Computed values

Compound & Symmetry & Functional & Result \\
\hline
ScAl8 & I4/mmm & DFT (r2SCAN) & imaginary part of the interband dielectric function at 0.5 eV 201; imaginary part of the interband dielectric function at 0.75 eV 129; imaginary part of the interband dielectric function at 1 eV 91; imaginary part of the interband dielectric function at 1.25 eV 66; imaginary part of the interband dielectric function at 1.5 eV 50; imaginary part of the interband dielectric function at 2 eV 34 \\
Ba2Sn6Bi & P-3m1 & DFT (r2SCAN) & electric field gradient (EFG) Vzz at barium nuclei -3.50 ×10²¹ V/m²; EFG asymmetry (Ba) 0.00; modulus of the barium nuclear quadrupole coupling e²Qq/h 19.9 MHz; maximum barium nuclear quadrupole resonance (NQR) frequency 9.97 MHz; electric field gradient (EFG) Vzz at tin nuclei 10.7 ×10²¹ V/m²; EFG asymmetry (Sn) 0.35 \\